Calculated properties

Crystal  Symmetry  Functional  Result
Sr2GaSnAs  P21/m  r2SCAN+rVV10  11 component of the elastic stiffness tensor in Voigt notation 57.9 GPa; 12 component of the elastic stiffness tensor in Voigt notation 17.4 GPa; 13 component of the elastic stiffness tensor in Voigt notation 22.3 GPa; 22 component of the elastic stiffness tensor in Voigt notation 94.3 GPa; 23 component of the elastic stiffness tensor in Voigt notation 19.1 GPa; 33 component of the elastic stiffness tensor in Voigt notation 55.9 GPa
Zn2Ga5Al2  P-1  r2SCAN meta-GGA  24 component of the elastic stiffness tensor in Voigt notation 1.2 GPa; 25 component of the elastic stiffness tensor in Voigt notation 1.8 GPa; 26 component of the elastic stiffness tensor in Voigt notation 5.6 GPa; 34 component of the elastic stiffness tensor in Voigt notation -6.5 GPa; 35 component of the elastic stiffness tensor in Voigt notation -5.9 GPa; 36 component of the elastic stiffness tensor in Voigt notation 3.3 GPa
TiCu6Al6  Immm  r2SCAN meta-GGA  44 component of the elastic stiffness tensor in Voigt notation 73.2 GPa; 55 component of the elastic stiffness tensor in Voigt notation 87.1 GPa; 66 component of the elastic stiffness tensor in Voigt notation 75.1 GPa
Ca2ZnSbAs  P21/m  r2SCAN+rVV10  11 component of the elastic stiffness tensor in Voigt notation 56.2 GPa; 12 component of the elastic stiffness tensor in Voigt notation 25.6 GPa; 13 component of the elastic stiffness tensor in Voigt notation 19.6 GPa; 22 component of the elastic stiffness tensor in Voigt notation 112 GPa; 23 component of the elastic stiffness tensor in Voigt notation 23.7 GPa; 33 component of the elastic stiffness tensor in Voigt notation 54.8 GPa
Ca2Zn5Si3  P4mm  r2SCAN meta-GGA  11 component of the elastic stiffness tensor in Voigt notation 139 GPa; 12 component of the elastic stiffness tensor in Voigt notation 41.0 GPa; 13 component of the elastic stiffness tensor in Voigt notation 39.1 GPa; 33 component of the elastic stiffness tensor in Voigt notation 166 GPa; 44 component of the elastic stiffness tensor in Voigt notation 56.2 GPa; 66 component of the elastic stiffness tensor in Voigt notation 37.6 GPa
Zn7Ga4Al  P-3m1  r2SCAN meta-GGA  11 component of the elastic stiffness tensor in Voigt notation 97.8 GPa; 12 component of the elastic stiffness tensor in Voigt notation 49.3 GPa; 13 component of the elastic stiffness tensor in Voigt notation 85.5 GPa; 33 component of the elastic stiffness tensor in Voigt notation 90.3 GPa; 44 component of the elastic stiffness tensor in Voigt notation 43.8 GPa; 14 component of the elastic stiffness tensor in Voigt notation -18.0 GPa
C16H16N2O4  P-1  r2SCAN+rVV10  24 component of the elastic stiffness tensor in Voigt notation 4.0 GPa; 25 component of the elastic stiffness tensor in Voigt notation -2.1 GPa; 26 component of the elastic stiffness tensor in Voigt notation -6.8 GPa; 34 component of the elastic stiffness tensor in Voigt notation 1.0 GPa; 35 component of the elastic stiffness tensor in Voigt notation 8.5 GPa; 36 component of the elastic stiffness tensor in Voigt notation 0.3 GPa
TiMnGe  P-62m  r2SCAN meta-GGA  11 component of the elastic stiffness tensor in Voigt notation 210 GPa; 12 component of the elastic stiffness tensor in Voigt notation 53.9 GPa; 13 component of the elastic stiffness tensor in Voigt notation 82.8 GPa; 33 component of the elastic stiffness tensor in Voigt notation 170 GPa; 44 component of the elastic stiffness tensor in Voigt notation 93.3 GPa